Simulation summary

Calculations on Mg on Al's site next to N on O's site in α-Al2O3 (R-3c) (charge +3, C1 symmetry) with PBEsol at r²SCAN's lattice yield a mean distance from N to 2 O neighbours (for the defect's N) of 1.362 Å.

With RPBE on rescaled rev-vdW-DF2 geometries, we obtain for one magnesium atom incorporated substitutionally on the silicon sublattice of tetragonal MoSi2 at 4.5 Å below the Mo/Si-terminated (110) surface (remark: the same calculation in rev-vdW-DF2 missed its lab check on pure metals) a substitution energy (Mg taken from solid Mg, Si returned to solid Si) of 1.51 eV.

With RPBE//r²SCAN+rVV10, we obtain for the reaction O-H* + Si2Cl6 → O-Si(SiCl3)Cl2* + HCl (first ligand exchange; SiCl3 = trichlorosilyl) on hydroxylated (111) surface of bixbyite-type In2O3, bearing 3.4 bridging OH groups per square nanometre (in-plane supercell area 1.78 nm²) (remark: r2SCAN+rVV10 missed its lab check on barriers; a more strongly bound state lies off this path; other bonds change too) an activation barrier (from the adsorbed state) of 0.64 eV.

With r²SCAN-D4//ωB97X-D3(BJ), we obtain for the gas-phase abstraction Pt(CH3)2(cod) + O → Pt(cyclo[CH2CH2CHCHCH2CHCHCH])(CH3)2 + OH (cod: 1,5-cyclooctadiene) (remark: the same calculation in ωB97M-V missed its lab check on transition metals' reaction enthalpies) a reaction enthalpy at 298 K of -84.2 kJ/mol.

With HSE06, we obtain for a Si vacancy with added 4 H near the interface of Si4O5N2 on Si(001) (z = 3.4 Å into Si, with z = 0 at interface 1) (remark: one site in one model; a nearby site is lower; a lower state of another sort isn't counted; a broken-symmetry spin state; not checked against measurements) a binding energy (positive if bound) relative to 4 separate atoms of interstitial H 5.5 Å into the Si (Fermi level at mid-gap of Si) of 8.66 eV.

With BEEF-vdW on rev-vdW-DF2 geometries, we obtain for an ordered monolayer of the aminosilane C16H37NSi (O-H* + R-SiMe2(NMe2) → O-SiMe2R* + HNMe2, R = dodecyl) on α-quartz SiO2(10-10) with 7.6 vicinal silanols per nm² (grafting density 2.55 molecules/nm², 2 per simulation cell) (remark: not checked against measurements) a reaction energy per molecule (from the uncoated surface and the gas, negative if favourable) of -1.40 eV.

With optB88-vdW on rev-vdW-DF2 geometries, we obtain for an ordered monolayer of the carboxylic acid C9H18O2 (R-COOH → RCOO* + H*, R = octyl, H* on a surface anion) on uncoated GaN(10-10) substrate (grafting density 4.06 molecules/nm², 2 per simulation cell) (remark: not checked against measurements) a reaction energy per molecule (from the uncoated surface and the gas, negative if favourable) of -4.04 eV.

Calculations on a free-standing 0.46 nm diameter [110] nanowire of tetragonal diplatinum silicide (#139) (periodic Pt4Si2 cell of 6 atoms, current parallel to the wire, at 300 K) with r2SCAN (remark: not checked against measurements; partly reconstructed from the ideal cut; another spin state competes) yield a ballistic conductance of 2.08 G₀, a ballistic conductance per cross-sectional area of 0.968 ×10¹⁵ S/m², a ratio to the bulk's ballistic conductance per area of 1.79 and a ratio to the bulk's conductivity (at the same constant relaxation time) of 2.03.

With r²SCAN+rVV10 + SOC, we obtain for the inner-site C_N defect in an isolated MoSi2N4 monolayer (remark: a shallow level, mostly set by the cell's size; depends on the cell's size; such values missed their lab check) a transition level above valence band (0/-1) of 0.43 eV, a transition level below conduction band (0/-1) of 1.48 eV and a transition level relative to the vacuum level (0/-1) of -5.05 eV.

Calculations on H3O⁺-assisted hydrolysis of Si(OH)3–GeH3 (a cluster mimicking SiGe) at the Si–Ge bond in water (associative attack at 1 molar etchant, with 3 more water molecules included explicitly) with LC-ωPBE-D3(BJ)/SMD//B3LYP-D4 (remark: this method missed its lab check; probably too high, as the hydronium must stay beside the bond; ωB97M-V's barriers for Ge and SiGe are far above those from measured etch rates) yield a Gibbs energy barrier at 25 °C (largest rise from the reactants or any minimum reached first) of 141.4 kJ/mol and a log10 of the Eyring rate per bond in s⁻¹ (25 °C, 1 mol/L of etchant) of -12.0.

With RPBE//rev-vdW-DF2, we obtain for MoI4 on Si-terminated Mo3Si(110) with a preadsorbed N(CH3)2 density of 3.7 × 10¹⁴ cm⁻² (slab cell with a surface area of 1.35 nm²) (remark: the same calculation in rev-vdW-DF2 missed its lab check on clean surfaces; the layer rearranges into a higher form than its reference, and a lower one may exist; the search may have missed a lower arrangement of the layer) an adsorption energy (negative if bound) of 1.66 eV.

With HSE06 on r²SCAN geometries, we obtain for an O atom (bonded to 2 Ga and 1 Zn at 1.82 to 2.00 Å) in amorphous Ga-Zn-O with Ga:Zn = 2:1 (defect-free quenched configuration #3) (remark: such values missed their lab check; a learned potential made the glass) a quadrupole coupling C_Q of ¹⁷O of 6.07 MHz.